Simulation summary

- AgCrTiS4 [I2_12_12_1]: DFT-r2SCAN (remark: may be too low, without LO-TO splitting) highest lattice vibrational frequency 394 cm⁻¹
- SrAl2Te4 [P4/nbm]: r2SCAN+rVV10 highest lattice vibrational frequency 370 cm⁻¹, arithmetic mean of the phonon frequencies 149 cm⁻¹, TD derived from the average phonon frequency 285 K, maximum phonon gap width Δω_max 112 cm⁻¹, zero-point energy (ZPE) 27.6 meV atom⁻¹, gravimetric heat capacity at constant volume (298 K) 0.252 kJ/(kg K)
- Pb2CdTeO6 [C2/c]: DFT-r2SCAN highest lattice vibrational frequency 697 cm⁻¹, arithmetic mean of the phonon frequencies 284 cm⁻¹, TD derived from the average phonon frequency 545 K, maximum phonon gap width Δω_max 60 cm⁻¹, zero-point energy (ZPE) 52.8 meV atom⁻¹, gravimetric heat capacity at constant volume (298 K) 0.274 kJ/(kg K)
- RbH2PO2 [Pnma]: DFT-r2SCAN highest lattice vibrational frequency 2351 cm⁻¹, highest Γ-point LO phonon wavenumber 2351 cm⁻¹, arithmetic mean of the phonon frequencies 680 cm⁻¹, TD derived from the average phonon frequency 1304 K, maximum phonon gap width Δω_max 1053 cm⁻¹, zero-point energy (ZPE) 126.5 meV atom⁻¹
- delta-RbPbI3: r2SCAN+rVV10 highest lattice vibrational frequency 124 cm⁻¹, highest Γ-point LO phonon wavenumber 124 cm⁻¹, arithmetic mean of the phonon frequencies 62 cm⁻¹, TD derived from the average phonon frequency 119 K, maximum phonon gap width Δω_max 0 cm⁻¹, zero-point energy (ZPE) 11.5 meV atom⁻¹
- Ir(SO4)2 [C2/m]: r2SCAN+rVV10 (remark: has imaginary modes; may be too low, without LO-TO splitting) highest lattice vibrational frequency 1377 cm⁻¹
- Ba5(AsO4)3Cl [P6_3/m]: DFT-r2SCAN highest lattice vibrational frequency 854 cm⁻¹, highest Γ-point LO phonon wavenumber 854 cm⁻¹, arithmetic mean of the phonon frequencies 313 cm⁻¹, TD derived from the average phonon frequency 601 K, maximum phonon gap width Δω_max 346 cm⁻¹, zero-point energy (ZPE) 58.3 meV atom⁻¹
- YTa7O19 [P-6c2]: DFT-r2SCAN highest lattice vibrational frequency 991 cm⁻¹, arithmetic mean of the phonon frequencies 377 cm⁻¹, TD derived from the average phonon frequency 724 K, maximum phonon gap width Δω_max 31 cm⁻¹, zero-point energy (ZPE) 70.2 meV atom⁻¹, gravimetric heat capacity at constant volume (298 K) 0.303 kJ/(kg K)
- ZrNiBi [F-43m]: DFT-r2SCAN highest lattice vibrational frequency 194 cm⁻¹, arithmetic mean of the phonon frequencies 129 cm⁻¹, TD derived from the average phonon frequency 247 K, maximum phonon gap width Δω_max 6 cm⁻¹, zero-point energy (ZPE) 23.9 meV atom⁻¹, gravimetric heat capacity at constant volume (298 K) 0.201 kJ/(kg K)
- Li2UMo2O10 [P-1]: DFT-r2SCAN highest lattice vibrational frequency 965 cm⁻¹, highest Γ-point LO phonon wavenumber 955 cm⁻¹, arithmetic mean of the phonon frequencies 370 cm⁻¹, TD derived from the average phonon frequency 710 K, maximum phonon gap width Δω_max 266 cm⁻¹, zero-point energy (ZPE) 68.8 meV atom⁻¹
- Ba2(CN2)F2 [P-3m1]: DFT-r2SCAN highest lattice vibrational frequency 2149 cm⁻¹, highest Γ-point LO phonon wavenumber 2149 cm⁻¹
- HfMoO4 [C2/m]: r2SCAN+U highest lattice vibrational frequency 796 cm⁻¹, arithmetic mean of the phonon frequencies 363 cm⁻¹, TD derived from the average phonon frequency 696 K, maximum phonon gap width Δω_max 22 cm⁻¹, zero-point energy (ZPE) 67.5 meV atom⁻¹, gravimetric heat capacity at constant volume (298 K) 0.336 kJ/(kg K)
- AgH3C5O3S [P-1]: DFT-r2SCAN highest lattice vibrational frequency 3241 cm⁻¹, arithmetic mean of the phonon frequencies 884 cm⁻¹, TD derived from the average phonon frequency 1696 K, maximum phonon gap width Δω_max 1562 cm⁻¹, zero-point energy (ZPE) 164.4 meV atom⁻¹, gravimetric heat capacity at constant volume (298 K) 0.603 kJ/(kg K)
- PtGaTaO6 [P4_2nm]: DFT-r2SCAN highest lattice vibrational frequency 834 cm⁻¹, arithmetic mean of the phonon frequencies 392 cm⁻¹, TD derived from the average phonon frequency 753 K, maximum phonon gap width Δω_max 35 cm⁻¹, zero-point energy (ZPE) 73.0 meV atom⁻¹, gravimetric heat capacity at constant volume (298 K) 0.303 kJ/(kg K)
- FeScIn2O6 [R3]: r2SCAN+U highest lattice vibrational frequency 654 cm⁻¹, highest Γ-point LO phonon wavenumber 643 cm⁻¹, arithmetic mean of the phonon frequencies 342 cm⁻¹, TD derived from the average phonon frequency 655 K, maximum phonon gap width Δω_max 20 cm⁻¹, zero-point energy (ZPE) 63.5 meV atom⁻¹
- NaAgPbBr4 [Imma]: r2SCAN+rVV10 highest lattice vibrational frequency 196 cm⁻¹, highest Γ-point LO phonon wavenumber 196 cm⁻¹, arithmetic mean of the phonon frequencies 91 cm⁻¹, TD derived from the average phonon frequency 175 K, maximum phonon gap width Δω_max 0 cm⁻¹, zero-point energy (ZPE) 17.0 meV atom⁻¹
- SrLaAgTe2Se [Cmcm]: r2SCAN+rVV10 highest lattice vibrational frequency 177 cm⁻¹, highest Γ-point LO phonon wavenumber 177 cm⁻¹, arithmetic mean of the phonon frequencies 100 cm⁻¹, TD derived from the average phonon frequency 192 K, maximum phonon gap width Δω_max 0 cm⁻¹, zero-point energy (ZPE) 18.6 meV atom⁻¹
- Hf3O3N2 [Cmcm]: DFT-r2SCAN highest lattice vibrational frequency 805 cm⁻¹, highest Γ-point LO phonon wavenumber 780 cm⁻¹, arithmetic mean of the phonon frequencies 367 cm⁻¹, TD derived from the average phonon frequency 704 K, maximum phonon gap width Δω_max 13 cm⁻¹, zero-point energy (ZPE) 68.3 meV atom⁻¹
- Cu2Te2Se5 [C2/m]: r2SCAN+rVV10 (remark: has imaginary modes; may be too low, without LO-TO splitting) highest lattice vibrational frequency 226 cm⁻¹
- Nd2Co(SO4)2(TeO3)2 [P-1]: r2SCAN+U highest lattice vibrational frequency 1223 cm⁻¹, highest Γ-point LO phonon wavenumber 1222 cm⁻¹, arithmetic mean of the phonon frequencies 419 cm⁻¹, TD derived from the average phonon frequency 805 K, maximum phonon gap width Δω_max 201 cm⁻¹, zero-point energy (ZPE) 78.0 meV atom⁻¹
- SrTa2O6 [P4/mmm]: DFT-r2SCAN highest lattice vibrational frequency 994 cm⁻¹, highest Γ-point LO phonon wavenumber 992 cm⁻¹, arithmetic mean of the phonon frequencies 335 cm⁻¹, TD derived from the average phonon frequency 642 K, maximum phonon gap width Δω_max 58 cm⁻¹, zero-point energy (ZPE) 62.2 meV atom⁻¹
- PtO2(O2) [C2/m]: r2SCAN+rVV10 highest lattice vibrational frequency 1610 cm⁻¹, arithmetic mean of the phonon frequencies 392 cm⁻¹, TD derived from the average phonon frequency 753 K, maximum phonon gap width Δω_max 938 cm⁻¹, zero-point energy (ZPE) 73.0 meV atom⁻¹, gravimetric heat capacity at constant volume (298 K) 0.358 kJ/(kg K)
- CrB2 [P63/mmc]: DFT-r2SCAN highest lattice vibrational frequency 1094 cm⁻¹, arithmetic mean of the phonon frequencies 548 cm⁻¹, TD derived from the average phonon frequency 1052 K, maximum phonon gap width Δω_max 0 cm⁻¹, zero-point energy (ZPE) 101.9 meV atom⁻¹, gravimetric heat capacity at constant volume (298 K) 0.599 kJ/(kg K) [measured: CrB2 (P6/mmm): Debye temperature 545 K (calorimetric, low-temperature specific heat)]
- NiTe2 [Pa-3]: DFT-r2SCAN (remark: may be too low, without LO-TO splitting) highest lattice vibrational frequency 176 cm⁻¹